orthorhombic intermetallic Fe2PtAu3Ir2 [Pmmm, no. 47] was studied in MACE-MPA-0 (machine-learned potential), where its lowest optical phonon frequency at Γ (imaginary shown as negative) equals 50.58 1/cm.